First-principles data

a-SiO2 surface with OH coverage of 4.1 nm⁻², etch step (*O)2SiF2 + CH2F2(g) → (*O)SiF3 + *OCH2F (CH2F2 breaking the Si-O back bond; once the site has reacted with 1 HF), at the Si that starts bonded to F at 1.57, F at 1.58, O at 1.60 and O at 1.61 Å, whose 1.61 Å bond breaks, 1.45 nm² cell | HSE06-D3(BJ)//r2SCAN+rVV10 with a ωB97M-V cluster correction (remark: not checked against measurements; one patch of a glass that a learned potential made; one site of one small amorphous model; the surface is metastable, as it has a lower form) | adsorption energy before reaction (negative if bound) -0.45 eV | reaction energy (from the separated reactants to the product) -0.40 eV
clean Si(001)-2x1 with its in-plane lattice constant changed by +3.0%, reaction Si2H6(g) → Si2H5* + H* (dissociative adsorption) at the two atoms of one dimer (bare Si and bare Si), 2.51 nm² cell | RPBE//r2SCAN+rVV10 (remark: not checked against measurements) | adsorption energy before reaction (negative if bound) 0.13 eV | reaction energy (from the separated reactants to the product) -1.71 eV